The neutral V<sub>Al</sub> defect in MgY<sub>2</sub>Al in P4/mmm, No. 123 (32 atoms per supercell) was studied in r²SCAN+D3(BJ)+SOC, where its D(E) averaged from about 0.4 eV below to about 0.4 eV above E<sub>F</sub> equals 0.747 states/eV per atom.
Within HSE06+D3(BJ), Ta<sub>2</sub>CSe<sub>2</sub> in C2/m, No. 12 is found to have a D(E) averaged from about 0.4 eV below to about 0.4 eV above E<sub>F</sub> of 0.177 states/eV per atom.
Within r²SCAN+SOC, AuSn<sub>2</sub>Sb in R-3m, No. 166 is found to have a D(E) averaged from about 0.4 eV below to about 0.4 eV above E<sub>F</sub> of 0.420 states/eV per atom.
Within HSE06, the Ga<sub>Pt</sub> defect in Mg<sub>4</sub>Pt<sub>2</sub>PdAu in R-3m, No. 166 (1 of 8 replaced) is found to have a D(E) averaged from about 0.4 eV below to about 0.4 eV above E<sub>F</sub> of 0.280 states/eV per atom.
Within GFN1-xTB (tight binding), SnGe5C2 in P1 is found to have a D(E) averaged from about 0.4 eV below to about 0.4 eV above E<sub>F</sub> of 0.061 states/eV per atom.
A neutral Co vacancy (site 4 of 7) in Ir5Co7 in Pmm2 (48-atom cell) was studied in PBEsol, where its D(E) averaged from about 0.4 eV below to about 0.4 eV above E<sub>F</sub> equals 1.190 states/eV per atom, its spin polarisation of the electronic states near the Fermi level equals -9.33 %, its total spin moment per cell equals 46.56 μ_B and its highest spin moment of any atom equals 1.885 μ_B.
TaNbW<sub>4</sub>Mo<sub>2</sub> in P-4m2, No. 115 was studied in rev-vdW-DF2, where its D(E) averaged from about 0.4 eV below to about 0.4 eV above E<sub>F</sub> equals 0.445 states/eV per atom.
A neutral Ge-on-Te antisite in Sc10Ge3Te3 in P-62m (32-atom cell) was studied in HSE06, where its D(E) averaged from about 0.4 eV below to about 0.4 eV above E<sub>F</sub> equals 0.584 states/eV per atom.
Within MS-B86bl, La substituting for Sr (site 2 of 2) in Sr3NbAl2O9 in P-3m1 (11.1% La) is found to have a D(E) averaged from about 0.4 eV below to about 0.4 eV above E<sub>F</sub> of 0.304 states/eV per atom.
Within PBEsol, the Ni<sub>Pd</sub> defect (4-fold site) in La<sub>2</sub>Pd<sub>3</sub>IrSn<sub>4</sub> in C222, No. 21 (1 of 9 replaced) is found to have a D(E) averaged from about 0.4 eV below to about 0.4 eV above E<sub>F</sub> of 0.604 states/eV per atom.
Within TASK, a vanadium-for-Nb substitution in A15 Nb<sub>3</sub>Au (16.7% V substitution) is found to have a D(E) averaged from about 0.4 eV below to about 0.4 eV above E<sub>F</sub> of 0.886 states/eV per atom, a spin polarisation of the electronic states near the Fermi level of 21.15 %, a total spin moment per cell of 2.407 μ_B and a highest spin moment of any atom of 2.075 μ_B.
Nb<sub>2</sub>PdS<sub>4</sub> in P-1, No. 2 was studied in optPBE-vdW, where its D(E) averaged from about 0.4 eV below to about 0.4 eV above E<sub>F</sub> equals 0.532 states/eV per atom.
Within HSE06, the neutral V<sub>Ba</sub> defect (site 1 of 3) in Ba<sub>3</sub>Ca in C2/m, No. 12 (32 atoms per supercell) is found to have a D(E) averaged from about 0.4 eV below to about 0.4 eV above E<sub>F</sub> of 1.352 states/eV per atom.
Nb<sub>2</sub>V<sub>2</sub>CN<sub>3</sub> in P3m1, No. 156 was studied in r2SCAN, where its D(E) averaged from about 0.4 eV below to about 0.4 eV above E<sub>F</sub> equals 0.390 states/eV per atom.
Within BEEF-vdW, the Ta<sub>Nb</sub> defect in Zr<sub>2</sub>Nb<sub>3</sub>Fe in R-3m, No. 166 (1 of 12 replaced) is found to have a D(E) averaged from about 0.4 eV below to about 0.4 eV above E<sub>F</sub> of 0.939 states/eV per atom.
Within SG4, Ca<sub>2</sub>IrCuN in P4/mmm, No. 123 is found to have a D(E) averaged from about 0.4 eV below to about 0.4 eV above E<sub>F</sub> of 0.370 states/eV per atom.
Within r2SCAN, Nb<sub>3</sub>AlC in Cmcm, No. 63 is found to have a D(E) averaged from about 0.4 eV below to about 0.4 eV above E<sub>F</sub> of 0.436 states/eV per atom.
A neutral Ir vacancy in Fe7Ir in I4/mmm (32-atom cell) was studied in MS0, where its D(E) averaged from about 0.4 eV below to about 0.4 eV above E<sub>F</sub> equals 0.826 states/eV per atom, its spin polarisation of the electronic states near the Fermi level equals -11.52 %, its total spin moment per cell equals 75.39 μ_B and its highest spin moment of any atom equals 2.785 μ_B.
Within r2SCAN, the neutral Cu<sub>i</sub> defect in Na<sub>3</sub>HgF<sub>6</sub> in R3, No. 146 (30 atoms per supercell) is found to have a D(E) averaged from about 0.4 eV below to about 0.4 eV above E<sub>F</sub> of 0.031 states/eV per atom, a spin polarisation of the electronic states near the Fermi level of -22.63 %, a total spin moment per cell of 2 μ_B and a highest spin moment of any atom of 1.194 μ_B.
AuZn<sub>5</sub> in P2<sub>1</sub>/m, No. 11 was studied in r2SCAN, where its D(E) averaged from about 0.4 eV below to about 0.4 eV above E<sub>F</sub> equals 0.242 states/eV per atom.
Within optB88-vdW, Zr<sub>3</sub>TaS<sub>8</sub> in R-3m, No. 166 is found to have a D(E) averaged from about 0.4 eV below to about 0.4 eV above E<sub>F</sub> of 0.327 states/eV per atom.
Within HSE06, Zr<sub>3</sub>CAs in Cmcm, No. 63 is found to have a D(E) averaged from about 0.4 eV below to about 0.4 eV above E<sub>F</sub> of 0.327 states/eV per atom.
A neutral Au vacancy (10-fold site) in Au6Cu in P4/mmm (28-atom cell) was studied in HSEsol, where its D(E) averaged from about 0.4 eV below to about 0.4 eV above E<sub>F</sub> equals 0.234 states/eV per atom.
Within r²SCAN+SOC, the Sb<sub>Ge</sub> defect in Cu<sub>7</sub>Ge in Fm-3m, No. 225 (1 of 4 replaced) (remark: doubtful) is found to have a D(E) averaged from about 0.4 eV below to about 0.4 eV above E<sub>F</sub> of 0.297 states/eV per atom.